| Formula | Space group | System | Method | Remark | Result |
|---|---|---|---|---|---|
| intermetallic SrAu2In(10-10) surface | No. 194 | slab thickness = 4.1 Å | r2SCAN | - | surface energy γ 0.91 J/m² |
| LaNi2BiAs | P4/nmm | (100) surface, 8.8 Å film | SevenNet-l3i5 (machine-learned potential) | doubtful: the cells may differ in a second way, such as a distortion that only some of them made, so their differences needn't come from the stated change | surface energy γ 0.65 J/m² |
| Cs3RbTe2 (cesium rubidium telluride) | No. 115 | neutral Va_Cs defect (site 1 of 3), 24-atom supercell, elemental reference states | r2SCAN+D4 | - | formation enthalpy 2.88 eV |
| Li2SnF6 (lithium tin fluoride) | No. 136 | (001) surface plane, slab thickness = 18.4 Å | r2SCAN | - | surface energy γ 0.32 J/m² |
| intermetallic Co2NiAl(100) surface | No. 119 | slab thickness = 3.6 Å | mBEEF | doubtful: it includes the strain energy of another functional's geometry | surface energy γ 2.24 J/m² |
| Pb3HfZr2O9 (lead hafnium zirconium oxide) | No. 156 | Sn_Pb defect (site 3 of 3), substituted fraction x = 1/9 | SevenNet-l3i5 (machine-learned potential) | - | substitution energy E_sub 0.10 eV |
| intermetallic Pt4Cu3 | No. 139 | - | HSE06 | - | electronic DOS in a window of about ±0.2 eV centered on the Fermi energy 0.501 states/eV per atom |
| CdHgZn2Se4 (cadmium mercury zinc selenide) | No. 6 | Al_Hg defect, substituted fraction x = 1/4 | HSE06 | - | calculated widest DOS gap near the Fermi level EF 1.363 eV; calculated energy gap between occupied and unoccupied states 0.000 eV |
| Sn5Ge8C | No. 8 | Pb_Sn defect (site 5 of 5), substituted fraction x = 1/15 | PBEsol | - | electronic DOS in a window of about ±0.4 eV centered on the Fermi energy 0.124 states/eV per atom |
| intermetallic LaScZn4 | No. 216 | - | TM | - | electronic DOS in a window of about ±0.4 eV centered on the Fermi energy 0.680 states/eV per atom |
| orthorhombic LaTiO3 | No. 62 | Sc_La defect, substituted fraction x = 1/8 | PBEsol | - | electronic DOS in a window of about ±0.4 eV centered on the Fermi energy 0.508 states/eV per atom |
| intermetallic Au7Ag6 | No. 166 | - | r2SCAN | - | cell length a 5.481 Å; unit cell dimension c 27.86 Å |
| intermetallic Nb3Cu | No. 129 | neutral Va_Nb defect (next to 1 Cu and 13 Nb), 32-atom simulation cell | PBEsol | - | electronic DOS in a window of about ±0.4 eV centered on the Fermi energy 0.879 states/eV per atom |
| scheelite-type SrMoO4 | I41/a | Al substituting for Mo, 1 in 4 | HSE06 | - | calculated widest DOS gap near the Fermi level EF 2.146 eV; calculated energy gap between occupied and unoccupied states 1.011 eV; M_tot per cell 3 Bohr magnetons; largest on-site spin moment 0.597 Bohr magnetons |
| intermetallic HfTa4Nb5(101) surface | No. 123 | slab thickness = 6.4 Å | r2SCAN | - | work function Φ 3.82 eV |
| GaBPSb | Cm | Si substituting for Sb (site 3 of 3), 1 in 6 | WC | - | electronic DOS in a window of about ±0.4 eV centered on the Fermi energy 0.085 states/eV per atom |
| Hg8Zn4Se6Te3S3 | Cm | - | HSE06 | doubtful: it includes the strain energy of another functional's geometry | mixing energy relative to Hg4Zn2Se3Te3 and Hg4Zn2Se3S3 in the P3m1 structure 6.224 meV per atom |
| TiNb3 | Fm-3m | (110) surface, 13.8 Å film | r2SCAN | - | surface energy γ 2.09 J/m² |
| intermetallic MgHfZrAg | - | (110)-oriented slab, approximately 9 Å thick | HSE06 | - | calculated bandgap 0.00 eV |
| HfSn2S6 (hafnium tin sulfide) | No. 12 | 2D slab, thickness 1 layer | r2SCAN+D3(BJ) | - | mean NN distance 2.553 Å; vertical height h between the lowest and highest atoms 2.930 Å; cell length a 3.643 Å; lattice parameter b 19.04 Å |
| BaAgCuSb2 (barium silver copper antimonide) | No. 129 | - | r2SCAN | - | heat of formation -0.58 eV per atom |
| intermetallic Ca2Pb(100) surface | No. 62 | slab thickness = 11.0 Å | HSE06 | - | electron affinity 2.28 eV |
| Sr2AlBiO6 (strontium aluminum bismuth oxide) | No. 14 | neutral Va_O defect (site 2 of 3), 40-atom simulation cell | HSE06 | - | mean radial shift ⟨Δr⟩ of the defect's first neighbours (negative if inward) 0.028 Å; largest displacement magnitude among host-lattice atoms 0.276 Å |
| Al4PAsSb2 | No. 38 | - | LDA | - | calculated widest DOS gap near the Fermi level EF 0.628 eV; calculated energy gap between occupied and unoccupied states 0.628 eV |